Calculated properties

r2SCAN meta-GGA gives monoclinic Ca3O6Ru (P2_1/c) (at 600 K) an ω at 50% κph accumulation of 65 cm^-1 and an ω at 90% κph accumulation of 273 cm^-1. r2SCAN+rVV10 gives InSiTe3 (P-31m) (at 600 K) an ω at 50% κph accumulation of 27 cm^-1 and an ω at 90% κph accumulation of 60 cm^-1. r2SCAN+U predicts that Sr3CoInO6 (R-3c) (at 300 K) has an ω at 50% κph accumulation of 62 cm^-1 and an ω at 90% κph accumulation of 167 cm^-1. r2SCAN+rVV10 gives monoclinic MgTe4Y2 (C2/m) (at 600 K) an ω at 50% κph accumulation of 37 cm^-1 and an ω at 90% κph accumulation of 92 cm^-1. r2SCAN meta-GGA predicts that orthorhombic Ca2HfS4 (Cmmm) (at 300 K) has an ω at 50% κph accumulation of 63 cm^-1 and an ω at 90% κph accumulation of 176 cm^-1. r2SCAN meta-GGA gives monoclinic ClLa3O8Si2 (C2/c) (at 600 K) an ω at 50% κph accumulation of 66 cm^-1 and an ω at 90% κph accumulation of 544 cm^-1. r2SCAN meta-GGA predicts that monoclinic AsFeSe (P2_1/c) (at 300 K) has an ω at 50% κph accumulation of 97 cm^-1 and an ω at 90% κph accumulation of 195 cm^-1. r2SCAN+rVV10 gives monoclinic Se2Te (C2) (at 600 K) an ω at 50% κph accumulation of 34 cm^-1 and an ω at 90% κph accumulation of 66 cm^-1. r2SCAN+rVV10 predicts that monoclinic MgSe3Zr (P2_1/m) (at 600 K) has an ω at 50% κph accumulation of 41 cm^-1 and an ω at 90% κph accumulation of 115 cm^-1. r2SCAN meta-GGA gives triclinic FeMo3S4 (P-1) (at 300 K) an ω at 50% κph accumulation of 52 cm^-1 and an ω at 90% κph accumulation of 202 cm^-1. r2SCAN+U predicts that orthorhombic MnO4Sn (Cmmm) (at 600 K) has an ω at 50% κph accumulation of 117 cm^-1 and an ω at 90% κph accumulation of 298 cm^-1. r2SCAN+rVV10 predicts that monoclinic Ba2S2SnTe2 (P2_1/m) (at 300 K) has an ω at 50% κph accumulation of 27 cm^-1 and an ω at 90% κph accumulation of 91 cm^-1. r2SCAN meta-GGA gives SnTaO3 (C2) (at 600 K) an ω at 50% κph accumulation of 46 cm^-1 and an ω at 90% κph accumulation of 214 cm^-1. r2SCAN+rVV10 gives hexagonal CuSbSr (P6_3/mmc) (at 600 K) an ω at 50% κph accumulation of 56 cm^-1 and an ω at 90% κph accumulation of 111 cm^-1. r2SCAN+rVV10 predicts that rhombohedral GeO3Sn (R-3) (at 600 K) has an ω at 50% κph accumulation of 47 cm^-1 and an ω at 90% κph accumulation of 135 cm^-1. r2SCAN meta-GGA gives orthorhombic IO9PrV2 (Pbcm) (at 300 K) an ω at 50% κph accumulation of 59 cm^-1 and an ω at 90% κph accumulation of 353 cm^-1. r2SCAN+rVV10 predicts that tetragonal Be4CdTe5 (I-4m2) (at 300 K) has an ω at 50% κph accumulation of 59 cm^-1 and an ω at 90% κph accumulation of 113 cm^-1. r2SCAN meta-GGA gives omeiite (As2Os) (at 300 K) an ω at 50% κph accumulation of 94 cm^-1 and an ω at 90% κph accumulation of 204 cm^-1. r2SCAN+rVV10 predicts that tetragonal AlGaMgTe4 (I-4) (at 300 K) has an ω at 50% κph accumulation of 33 cm^-1 and an ω at 90% κph accumulation of 70 cm^-1. r2SCAN+U gives double perovskite Ba2MnMoO6 (Fm-3m) (at 600 K) an ω at 50% κph accumulation of 73 cm^-1 and an ω at 90% κph accumulation of 232 cm^-1. r2SCAN+rVV10 gives HgIn4As4Se (R3m) (at 600 K) an ω at 50% κph accumulation of 52 cm^-1 and an ω at 90% κph accumulation of 106 cm^-1. r2SCAN+rVV10 gives rhombohedral aluminium arsenite (R-3) (at 300 K) an ω at 50% κph accumulation of 70 cm^-1 and an ω at 90% κph accumulation of 186 cm^-1. r2SCAN+rVV10 gives tetragonal Al2SSe2 (I4_1md) (at 300 K) an ω at 50% κph accumulation of 33 cm^-1 and an ω at 90% κph accumulation of 107 cm^-1. r2SCAN meta-GGA gives rhombohedral NaO6SbSr3 (R-3c) (at 600 K) an ω at 50% κph accumulation of 61 cm^-1 and an ω at 90% κph accumulation of 177 cm^-1.